Simulation summary

Al2B4N3As3 in #38; DFT-LDA (remark: doubtful: it includes the strain energy of another functional's geometry); heat of formation -0.2 eV/atom
B2CSe in #122; AM05 (remark: doubtful: it includes the strain energy of another functional's geometry); heat of formation 0.1 eV/atom